First-principles data

## SrCaFe2O6 (P4/mmm)
revPBE results
magnetic moment: 0.73 μB per atom

## Na3Ni3MnO8 (R-3m)
PBE+U results
magnetic moment: 0.40 μB per atom

## ScFeGe (No. 189), +1.6% uniaxial strain along [0001]
LDA results
magnetic moment: 0.58 μB per atom

## rutile VO2 (P42/mnm)
WC results
magnetic moment: 0.33 μB per atom

## Fe$_9$PtNi$_2$ (No. 123), at 15 GPa
WC results
magnetic moment: 1.92 μB per atom

## SbNi$_2$GaO$_6$ (No. 146)
PBE+U results
magnetic moment: 0.00 μB per atom

## MgCd2MnS4 (Pm), +1.8% shear strain between [100] and [001]
PBEsol results
magnetic moment: 0.62 μB per atom

## MnBi$_2$Te$_4$ (No. 166), +4.5% uniaxial strain along [11-20]
LDA results
remark: not the ground state
magnetic moment: 0.71 μB per atom

## Ruddlesden–Popper bilayer strontium ruthenate (No. 139), +1% uniaxial strain along [100]
PBE results
magnetic moment: 0.34 μB per atom

## Fe2Co4InSi (R-3m)
PBE results
magnetic moment: 1.33 μB per atom

## CoBr2, sheet, +2.4% uniaxial strain along a shortest lattice vector
revPBE results
magnetic moment: 1.00 μB per atom

## TiCrN$_2$ (No. 10), +3% shear strain between [001] and [010]
PBEsol results
magnetic moment: 0.54 μB per atom